| crystal | symmetry | system | functional | remark | computed bandgap [eV] |
|---|---|---|---|---|---|
| TiSnO4 | I-4m2 | biaxial ε_∥ = +1.5%, (001) plane | M08-HX | - | 7.29 |
| ScNi4Al | Cmmm | - | HSE06 hybrid DFT | - | 0.00 |
| ordered AlAs0.6Sb0.4 | Imm2 | - | DFT-LDA | - | 0.70 |
| WCo3Cu2 | P4/mmm | - | r2SCAN meta-GGA | doubtful: it relaxed to a cell whose proportions differ from the given one's by over 8% | 0.00 |